Simulation summary

1. Ca$_2$PdAu$_6$ (P$\bar{3}$m1): r2SCAN mean atomic volume 20.3 A^3/atom